Simulation summary

According to r2SCAN+D3(BJ)-ATM, neutral interstitial copper in ZnIrF6 [R-3] (32-site supercell, all Δμ = 0 relative to the elemental phases) (remark: doubtful: it includes the strain energy of another functional's geometry) has a defect formation enthalpy ΔHf of 0.4 eV.
According to DFT (PBEsol), a neutral H interstitial in LiCaUF8 [I-4] (33-atom cell, from the pure elements) has a defect formation enthalpy ΔHf of -0.4 eV.
According to r2SCAN+rVV10, a neutral Fe-on-Rh antisite in BaFeRhP2 [I-4m2] (25-atom cell, from the pure elements) (remark: doubtful: it includes the strain energy of another functional's geometry) has a defect formation enthalpy ΔHf of 0.7 eV.
According to r2SCAN meta-GGA, a neutral O interstitial in Nb2RuPd5 [Pbam] (32-atom cell, from the pure elements) has a defect formation enthalpy ΔHf of -0.8 eV.
According to HSE06 hybrid DFT, neutral lead on the sulfur site (site 4 of 4) in PbSnS2 [C2/m] (48-site supercell, all Δμ = 0 relative to the elemental phases) (remark: doubtful: it includes the strain energy of another functional's geometry) has a defect formation enthalpy ΔHf of 2.5 eV.
At the r2SCAN meta-GGA level, a neutral silicon vacancy in Zn2GeSiN4 [I-42m] (40-site supercell, all Δμ = 0 relative to the elemental phases) shows a defect formation enthalpy ΔHf of 10.5 eV.
According to PET-OMat-S (machine-learned potential), a neutral germanium vacancy in Ti3Ir2Ge3 [P-62m] (24-site supercell, all Δμ = 0 relative to the elemental phases) has a defect formation enthalpy ΔHf of 2.0 eV.
At the HSE06 hybrid DFT level, neutral phosphorus on the boron site in InBPAs [Pmm2] (32-site supercell, all Δμ = 0 relative to the elemental phases) (remark: doubtful: it includes the strain energy of another functional's geometry) shows a defect formation enthalpy ΔHf of 0.5 eV.
According to N12, a neutral Zn vacancy (5-fold site) in Y2Zn5Si [P21/m] (32-atom cell, from the pure elements) (remark: doubtful: it includes the strain energy of another functional's geometry) has a defect formation enthalpy ΔHf of 1.7 eV.
According to DFT-LDA, a neutral H vacancy in CsAsH [C2/m] (54-atom cell, from the pure elements) has a defect formation enthalpy ΔHf of 0.7 eV.
According to rev-vdW-DF2, neutral tellurium on the rhodium site (4-fold site) in Rh2Te [P31m] (in the rhodium-rich limit, using a cell of 27 atoms) (remark: doubtful: it includes the strain energy of another functional's geometry) has a defect formation enthalpy ΔHf of 1.1 eV.
According to PET-OMat-S (machine-learned potential), a neutral B-on-As antisite in B8N3P4As [Pmm2] (64-atom cell, from the pure elements) has a defect formation enthalpy ΔHf of 0.0 eV.
At the DFT (PBEsol) level, a neutral Mg-on-In antisite in Mg2NbIn [P4/mmm] (32-atom cell, from the pure elements) shows a defect formation enthalpy ΔHf of 0.8 eV.
According to r2SCAN meta-GGA, a neutral Al vacancy (next to 2 Al, 4 B and 8 Ru) in Ru4Al3B2 [P4/mmm] (36-atom cell, from the pure elements) has a defect formation enthalpy ΔHf of 2.6 eV.
According to rVV10, neutral rhenium on the tungsten site in NbW2ReSe8 [Imm2] (24-site supercell, all Δμ = 0 relative to the elemental phases) has a defect formation enthalpy ΔHf of 1.3 eV.
At the r2SCAN+D4 level, a neutral nitrogen vacancy (site 5 of 6) in Ga2B5N6As [Cm] (42-site supercell, all Δμ = 0 relative to the elemental phases) (remark: doubtful: it includes the strain energy of another functional's geometry) shows a defect formation enthalpy ΔHf of 3.4 eV.
At the DFT (PBEsol) level, a neutral N interstitial in ZrPS [C2/m] (30-atom cell, from the pure elements) shows a defect formation enthalpy ΔHf of 0.3 eV.
According to TM, a neutral oxygen vacancy (site 1 of 2) in Li2TaO3 [C2/m] (36-site supercell, all Δμ = 0 relative to the elemental phases) (remark: doubtful: it includes the strain energy of another functional's geometry) has a defect formation enthalpy ΔHf of 6.1 eV.
According to DFT (PBEsol), neutral selenium on the sulfur site (site 2 of 5) in Zn8S5SeTe2 [P3m1] (48-site supercell, all Δμ = 0 relative to the elemental phases) has a defect formation enthalpy ΔHf of 0.2 eV.
At the vdW-DF-C09 level, a neutral Ta-on-W antisite in Zr2TaWC4 [P2/m] (32-atom cell, from the pure elements) (remark: doubtful: it includes the strain energy of another functional's geometry) shows a defect formation enthalpy ΔHf of -1.5 eV.
According to MACE-MPA-0 (machine-learned potential), a neutral nitrogen vacancy in MgSc3N [Pm-3m] (35-site supercell, all Δμ = 0 relative to the elemental phases) has a defect formation enthalpy ΔHf of 4.1 eV.
At the r2SCAN meta-GGA level, a neutral nickel vacancy (11-fold site) in ScNi6P4 [P-6m2] (33-site supercell, all Δμ = 0 relative to the elemental phases) shows a defect formation enthalpy ΔHf of 1.1 eV.
At the r2SCAN+SOC level, a neutral antimony vacancy (next to 2 Al and 4 In) in ordered In0.75Al0.25Sb [P-1] (32-site supercell, all Δμ = 0 relative to the elemental phases) (remark: doubtful: it includes the strain energy of another functional's geometry) shows a defect formation enthalpy ΔHf of 0.4 eV.
At the r2SCAN meta-GGA level, a neutral yttrium vacancy in YV2Al4 [I4/mmm] (28-site supercell, all Δμ = 0 relative to the elemental phases) shows a defect formation enthalpy ΔHf of 2.7 eV.